Calculated properties

Q: What does harmonic transition-state theory on optB88-vdW//rev-vdW-DF2 give for the dissociation of adsorbed CF3C(O)2CC(CF3)O into adsorbed CF3C(O)CC(CF3)O and O on Ir(100) (remark: the same calculation in rev-vdW-DF2 missed its lab check on barriers)?
A: The log10 of the forward rate constant in s⁻¹ at 200 °C is 11.4, the log10 of the forward rate constant in s⁻¹ at 300 °C is 11.8, the log10 of the forward rate constant in s⁻¹ at 400 °C is 12.1 and the lg(k_rev/s⁻¹) at 300 °C, site-normalised, unit coverages is 5.5.

Q: What does HSE06 on r2SCAN geometries give for an In atom (bonded to 4 O and 1 H; to 4 O without the defect; 2.40 Å from the defect) at an O vacancy holding one H (charge +1; as H on metal; the missing O was bonded to 3 In; nearest metals In at 2.0 Å, In at 2.1 Å, In at 2.4 Å, Ga at 3.1 Å and Zn at 3.3 Å) in amorphous oxide with a metal composition of In:Ga:Zn = 2:3:1 (remark: such values missed their lab check, which had only other elements; a learned potential made the glass)?
A: The quadrupole coupling constant C_Q of ¹¹⁵In is 433 MHz.

Task: estimate the r2SCAN result for a germanium–sodium defect pair (Ge(Si)–Na(i)) in α-quartz SiO2 (P3_221) (net magnetization 1 μB (q = 0), 0 μB (q = -1), metastable geometry for q = -1) (remark: one charge is never the lowest (negative U); this method missed its lab check).
Answer: (0/−) CTL above the VBM 4.55 eV and (0/−) CTL below the CBM 2.06 eV

Task: estimate the r2SCAN molecular dynamics result for one impact of a neutral 50 eV Ar atom on free sheet of graphene (incident along the normal, aimed at a point 0.1 Å from the middle of the widest gap between the top atoms, on a line that passes 1.32 Å from C at the top and 1.36 Å from C at the top, slab at 0 K, depths below the host's highest atom, negative above it) (remark: one trajectory, not a mean).
Answer: Ek(projectile) at t = 41.2 fs 0.26 eV, Ek(projectile) at t = 81.8 fs 0.25 eV, Ek(projectile) at t = 115.4 fs 1.31 eV, Ek(projectile) at t = 137.8 fs 1.80 eV, Ek(projectile) at t = 158.7 fs 2.00 eV and Ek(projectile) at t = 178.9 fs 2.03 eV

Task: estimate the LAK on r2SCAN geometries result for an O atom (bonded to 3 Ga at 1.83 to 1.91 Å) (the higher in coupling of 2 such) in amorphous indium-gallium oxide (1:5 In:Ga) (melt-quench model no. 7, without defects) (remark: such values missed their lab check; a learned potential made the glass).
Answer: ¹⁷O quadrupolar coupling constant C_Q 4.88 MHz

Task: estimate the PBEsol on HSE06 geometries result for an In vacancy with added 3 H (charge 0; 3.4 Å into the amorphous In2O3 from the interface; nearest its centre are H at 0.6 Å, O at 1.4 Å and H at 1.8 Å) in a stack of amorphous HfO2 on amorphous In2O3 (remark: atoms' shifts narrowly missed their lab check; one small model of the interface; includes a wider rearrangement of the stack).
Answer: defect-induced initial-state Hf 4f CLS of a single atom at 2.9 Å from the centre of the defect -0.25 eV, defect-induced initial-state O 1s CLS of a single atom at 2.9 Å from the centre of the defect -0.22 eV, defect-induced initial-state In 3d CLS of a single atom at 2.9 Å from the centre of the defect 0.23 eV, defect-induced In 3d BE shift without final-state effects (one atom 3.8 Å from the defect center, 3rd highest signed value of the 3 site types there) -0.02 eV, initial-state In 3d chemical shift caused by the defect, mean over 2 atoms at d = 3.8 Å from the defect's centre, the 2nd highest of 3 groups there 0.17 eV and defect-induced In 3d XPS binding energy shift in the initial-state approximation for the one atom of the highest-valued of 3 types located 3.8 Å from the center of the defect 0.31 eV

Task: estimate the rev-vdW-DF2 result for ClF3 on clean Ta(110) (coverage 0.81 per nm², reacted: split into Cl (on Ta) and 3 × F (on Ta), 3 Cl-F bonds opened) (remark: the same calculation in r2SCAN+rVV10 missed its lab check).
Answer: reactive adsorption energy relative to the gas-phase molecule (negative = exothermic) -14.78 eV

Q: What does r2SCAN+rVV10 give for a C dangling-bond centre (C adatom over second-layer C, three Si neighbours) near the SiO2 interface of polar-face 4H-SiC (0.5 Å into the amorphous SiO2 from interface 1, the Si face, (0001), of 4H-SiC against SiO2, total charge 0, reaction: C• + HF → C-F + H) (remark: one path at one site in one model; a route with other bond changes is lower; the released atom ends up bonded, not free; an end point may not be fully relaxed; more than one step, with one saddle converged; not checked against measurements)?
A: The apparent reaction barrier measured from the isolated neutral dangling bond and gaseous HF is 1.04 eV.

Task: estimate the RPBE//rev-vdW-DF2 result for the reaction Al(CH3CH(CH2)CH3)3Cl* + ZrCpCl2* → Al(CH3CH(CH2)CH3)2Cl* + Zr(CH3CH(CH2)CH3)CpCl2* on Al-terminated D023-ZrAl3(110).
Answer: activation energy relative to the separately adsorbed reactants 2.02 eV

Task: estimate the HSE06 (partly with r2SCAN force constants) + T-matrix and Boltzmann transport result for Br on O's site in beta-Ga2O3 (C2/m) (threefold (two octahedral Ga neighbors) O site, charge +1, no free-carrier scattering, 1e20 defects/cm³) (remark: the same calculation in r2SCAN missed its lab check on dopants that give free carriers; the defect's scattering is probably a little low; the longest shear waves are probably too slow).
Answer: average defect scattering rate of 1 THz phonons from the force-constant difference alone 0.39 ns⁻¹

Task: estimate the HISS result for a Si dangling bond (backed by two O and one Si) near the interface of SiO2 on Si(110) (1.4 Å into the amorphous SiO2 from interface 1, total charge 0, reaction: Si-F + H2O → Si-OH + HF) (remark: one path at one site in one model; a route with other bond changes is lower; the products have a lower arrangement; not checked against measurements).
Answer: activation energy of the reverse reaction 0.89 eV

Task: estimate the HSE06 result for a titanium monovacancy (VTi) in anatase (TiO2) (net magnetization 0 μB (q = -2), 1 μB (q = -3), metastable geometry for q = -2) (remark: one charge is never the lowest (negative U); a lower electronic state was found; one vibration describes it poorly; from an extrapolated curve; such barriers missed their lab check, and real ones can be far lower).
Answer: ΔEb for electron capture, q = -2 (classical, from potential energy curves along the configuration coordinate) 0.56 eV and Marcus electron-capture barrier, q = -2 0.14 eV

Q: What does DD-PBE0 on HSE06 geometries give for a barium–vacancy defect pair (BaHf–VO) in monoclinic HfO2 (-3 charge state, spin-1/2, at the O site with 3 Hf neighbors at an average distance of 2.08 Å, near-C1 symmetry)?
A: The N↑ − N↓ summed over all Ba atoms is 0.02 electrons, the N↑ − N↓ summed over all Hf atoms is 0.64 electrons and the N↑ − N↓ summed over all O atoms is 0.34 electrons.

Q: What does r2SCAN with semicore states give for an O atom (bonded to 1 In and 3 Zn at 1.93 to 2.35 Å) in amorphous In-Zn oxide (In:Zn = 2:1) (defect-free, quenched sample 7) (remark: such values missed their lab check; a learned potential made the glass)?
A: The ¹⁷O quadrupolar coupling constant C_Q is 0.53 MHz.

Task: estimate the DD-PBE0 on HSE06 geometries result for a lanthanum–silicon defect pair (LaAl–SiAl) in alpha-Al2O3 (charge 0, spin 1/2, about C1 symmetry, nucleus: O with 1 Si at 1.71 Å, 2 Al at 1.83 to 1.93 Å and 1 La at 2.55 Å, 1.71 Å from the atom with the most spin) (remark: this charge is never the stable one; the sign means little, as η is near 1).
Answer: nuclear quadrupole coupling constant of ¹⁷O -3.63 MHz

Q: What does PBEsol on r2SCAN geometries give for Bi migration by the vacancy mechanism in TiC (Fm-3m) (on Ti's site, paired with a vacancy of Ti) (remark: the same calculation in r2SCAN missed its lab check; a lower path may be missing)?
A: The Ea for diffusion at constant cv is 2.76 eV.